Formula; Case; Method; Remark; Result
α-cristobalite SiO2(101) with 4.9 Si-H per nm²; etch step (*O)3SiH + HF(g) + HF(g) → (*O)3SiF + HF(g) + H2(g) (HF replacing H, with a second HF as the proton's relay), 1.63 nm² surface cell; r2SCAN+rVV10; this method missed its lab check on barriers; "E_act (adsorbed reactants → TS) 1.41 eV; barrier height relative to the separated reactants 0.63 eV; ΔE‡_rev (adsorbed products → TS) 2.47 eV"
clean W(110) + 3.5 H/nm²; recoil ejection of H from the surface, T = 0 K, cell area A = 0.85 nm², outward recoil ⊥ surface, outermost H bound to 3 substrate W atoms; r2SCAN molecular dynamics; "this method missed its lab check on differences between elements' cohesive energies; from the kinematics of one elastic head-on hit from behind, so not a sputtering threshold"; "minimum He projectile energy E_min for the threshold recoil 5.08 eV; minimum Ne projectile energy E_min for the threshold recoil 18.0 eV; minimum Ar projectile energy E_min for the threshold recoil 34.0 eV; minimum Kr projectile energy E_min for the threshold recoil 69.5 eV; minimum Xe projectile energy E_min for the threshold recoil 108 eV; electron energy at which the maximum energy transfer T_max equals the threshold recoil energy 1.50 keV"